Simulation summary

We ran r²SCAN on the (10-10) surface of HfZr2CN2 [P-3m1] (5.6 Å film) and found that its E$_{vac}$ − E$_{F}$ is 3.54 eV.